DFT results

With r2SCAN+rVV10, we obtain for I-43m Ca4Al6O13(100) on Pm-3m SrTiO3(100) a work of separation of 1.49 J/m², a shortest distance across of 1.79 Å and an interface dipole of -1.06 eV.
Calculations on a film of Ca2Pt3O8 (0001) (R-3m) on MoS2 (0001) (R3m) with r2SCAN+rVV10 yield a work of separation of 0.513 J/m², a shortest distance across of 2.98 Å and an interface dipole of -1.18 eV.
With r2SCAN+rVV10, we obtain for a film of HfO2 (010) (Pbca) on ZnS (110) (F-43m) a work of separation of 1.30 J/m², a shortest distance across of 1.95 Å and an interface dipole of -0.355 eV.
Calculations on a film of InAs (110) (F-43m) on BaF2 (110) (Fm-3m) with r2SCAN+rVV10 yield a work of separation of 0.658 J/m², a shortest distance across of 2.24 Å and an interface dipole of 2.01 eV.
Calculations on a film of CuAl (001) (C2/m) on ThO2 (111) (Fm-3m) with r2SCAN+rVV10 (remark: this method failed a lab check: work of separation) yield a work of separation of 1.17 J/m².
Calculations on a film of CaCd2P2 (0001) (P-3m1) on HfO2 (101) (P42/nmc) with r2SCAN+rVV10 yield a work of separation of 0.577 J/m², a shortest distance across of 2.32 Å and an interface dipole of 0.525 eV.
With r2SCAN+rVV10, we obtain for a film of SrSn (111) (Cmcm) on SiGe (110) (F-43m) (remark: this method failed a lab check: work of separation) a work of separation of 1.51 J/m².
Calculations on a film of ZrOS (100) (P213) on YN (100) (Fm-3m) with r2SCAN+rVV10 yield a work of separation of 1.75 J/m², a shortest distance across of 2.10 Å and an interface dipole of 0.228 eV.
Calculations on Fm-3m Pt(111) on I4/mmm VNi3(112) with r2SCAN+rVV10 yield a work of separation of 5.05 J/m², a shortest distance across of 2.40 Å and a contact potential of 0.594 eV.
Calculations on a film of SrIn2O4 (001) (Pnma) on Ga2AsP (100) (P-4m2) [zincblende (110)] with r2SCAN+rVV10 yield a work of separation of 1.15 J/m², a shortest distance across of 1.66 Å and an interface dipole of -0.750 eV.
Calculations on I-42d AgAlTe2(101) on F-43m AlP(110) with r2SCAN+rVV10 yield a work of separation of 0.681 J/m², a shortest distance across of 2.38 Å and an interface dipole of -0.138 eV.
Calculations on Cmcm NaAlF4(010) on Fm-3m PbSe(110) with r2SCAN+rVV10 yield a work of separation of 0.319 J/m², a shortest distance across of 2.86 Å and an interface dipole of -0.854 eV.
With r2SCAN+rVV10, we obtain for a film of GaP (100) (F-43m) on As2O5 (100) (P212121) a work of separation of 1.64 J/m², a shortest distance across of 1.88 Å and an interface dipole of -0.699 eV.
With r2SCAN+rVV10, we obtain for a film of Au (111) (Fm-3m) on Cu2GeS3 (010) (Cc) (remark: this method failed a lab check: work of separation) a work of separation of 1.04 J/m².
With r2SCAN+rVV10, we obtain for a film of Y5Si3 (10-10) (P63/mcm) on VN (100) (Fm-3m) a work of separation of 2.27 J/m², a shortest distance across of 2.25 Å and a contact potential of -0.791 eV.
Calculations on a film of AlInP2 (112) (P-4m2) [zincblende (110)] on Cu2SiSe3 (010) (Cc) with r2SCAN+rVV10 yield a work of separation of 1.60 J/m², a shortest distance across of 2.21 Å and an interface dipole of -0.488 eV.
Calculations on a film of GaSb (110) (F-43m) on Au2O3 (010) (Fdd2) with r2SCAN+rVV10 yield a work of separation of 2.68 J/m², a shortest distance across of 1.88 Å and an interface dipole of -1.83 eV.
Calculations on a film of BaPd (010) (Cmcm) on BP (110) (F-43m) with r2SCAN+rVV10 (remark: this method failed a lab check: work of separation) yield a work of separation of 1.20 J/m².
With r2SCAN+rVV10, we obtain for a film of Li3NbO4 (110) (I-43m) on VFeSb (110) (F-43m) a work of separation of 0.910 J/m², a shortest distance across of 1.90 Å and an interface dipole of -1.38 eV.
Calculations on P63/mmc Ti2GaN(0001) on Fm-3m Cu(111) with r2SCAN+rVV10 yield a work of separation of 4.38 J/m², a shortest distance across of 2.46 Å and a contact potential of -0.0484 eV.
Calculations on a film of NbN (100) (Fm-3m) on AlO2H (100) (Pnma) with r2SCAN+rVV10 (remark: this method failed a lab check: work of separation) yield a work of separation of 0.562 J/m².
Calculations on a film of Te (10-10) (P3121) on GeTe (11-20) (R3m) with r2SCAN+rVV10 yield a work of separation of 0.416 J/m², a shortest distance across of 3.29 Å and an interface dipole of -0.423 eV.
With r2SCAN+rVV10, we obtain for a film of WC (11-20) (P-6m2) on MoC (11-20) (P-6m2), fit 3 a work of separation of 8.38 J/m², a shortest distance across of 2.18 Å and a contact potential of 0.498 eV.
Calculations on Fm-3m NiSi2(111) on Pbcn AlTaO4(010) with r2SCAN+rVV10 (remark: this method failed a lab check: work of separation) yield a work of separation of 0.950 J/m².